Task: estimate the ωB97X-D3(BJ) result for gaseous GaMe2(CH2SiMe3)⁺ (doublet, cation of: dimethyl(trimethylsilylmethyl)gallium).
Answer: Hirshfeld charge on the Ga atom 0.58 e, Hirshfeld charge on each methyl ligand -0.03 e, Hirshfeld charge on the trimethylsilylmethyl ligand 0.48 e, Hirshfeld spin population on the Ga atom 0.13, Hirshfeld spin population on each methyl ligand 0.05 and Hirshfeld spin population on the trimethylsilylmethyl ligand 0.77